First-principles data

HSEsol predicts that ordered Sc$_3$Mg$_{0.5}$Zn$_{0.5}$O [Fm$\bar{3}$m, cubic] (+1.6% biaxial strain parallel to (110)) has a volume of 17 Å³/atom.